Formula; Symmetry; Method; Result
Nb2Ga3Al3; P-4m2; DFT (r2SCAN); "mean Bader charge on niobium atoms -0.04 e; mean Bader charge on gallium atoms -0.62 e; mean Bader charge on aluminum atoms 0.65 e"
SrCdCl4; I41/a; r²SCAN+rVV10; "mean Bader charge on strontium atoms 1.65 e; mean Bader charge on cadmium atoms 1.22 e; mean Bader charge on chlorine atoms -0.72 e"
Ag2Bi2PdO6; C2/m; DFT (r2SCAN); "mean Bader charge on silver atoms 0.57 e; mean Bader charge on bismuth atoms 1.91 e; mean Bader charge on palladium atoms 1.46 e; mean Bader charge on oxygen atoms -1.07 e"
Y5Co2Ir; I4/mcm; DFT (r2SCAN); "mean Bader charge on yttrium atoms 1.37 e; mean Bader charge on cobalt atoms -1.84 e; mean Bader charge on iridium atoms -3.18 e"
Mg8Cu2Ag; C2/m; DFT (r2SCAN); "mean Bader charge on magnesium atoms 1.10 e; mean Bader charge on copper atoms -2.69 e; mean Bader charge on silver atoms -3.44 e"
Li2MgPdF6; P1; DFT (r2SCAN); "mean Bader charge on lithium atoms 0.92 e; mean Bader charge on magnesium atoms 1.79 e; mean Bader charge on palladium atoms 1.15 e; mean Bader charge on fluorine atoms -0.80 e"
Ag2PbGeS4; Ama2; DFT (r2SCAN); "mean Bader charge on silver atoms 0.41 e; mean Bader charge on lead atoms 1.15 e; mean Bader charge on germanium atoms 1.42 e; mean Bader charge on sulfur atoms -0.84 e"
Nb2PtSe4S2; C2/m; r²SCAN+rVV10; "mean Bader charge on platinum atoms -0.06 e; mean Bader charge on niobium atoms 1.79 e; mean Bader charge on selenium atoms -0.47 e; mean Bader charge on sulfur atoms -0.82 e"
SrNiZn11; C2/m; DFT (r2SCAN); "mean Bader charge on strontium atoms 1.29 e; mean Bader charge on nickel atoms -0.42 e; mean Bader charge on zinc atoms -0.08 e"
Li4MgPt2Zn; P-4m2; DFT (r2SCAN); "mean Bader charge on lithium atoms 0.85 e; mean Bader charge on magnesium atoms 1.45 e; mean Bader charge on platinum atoms -2.43 e; mean Bader charge on zinc atoms 0.03 e"
Li4MgTeO6; C2; DFT (r2SCAN); "mean Bader charge on lithium atoms 0.90 e; mean Bader charge on magnesium atoms 1.75 e; mean Bader charge on tellurium atoms 3.38 e; mean Bader charge on oxygen atoms -1.46 e"
Rb2Zn2Si8O19; C2; DFT (r2SCAN); "mean Bader charge on rubidium atoms 0.89 e; mean Bader charge on zinc atoms 1.36 e; mean Bader charge on silicon atoms 3.35 e; mean Bader charge on oxygen atoms -1.65 e"